Computed values

With optB88-vdW//r2SCAN+rVV10, we obtain for an inhibitor layer of methanesulfonic acid (bound by MeSO3H + OH* → CH3SO3* + H2O) on a-SiO₂ with a surface OH coverage of 4.1 per nm² (lateral cell area: 1.45 nm²) (remark: r2SCAN+rVV10 missed its lab check on layers' densities and losses; one patch of a glass that a learned potential made; the slab has a lower form) a saturation coverage (until sites run out or further molecules gain over 0.7 eV less than the first) of 3.4 molecules per nm².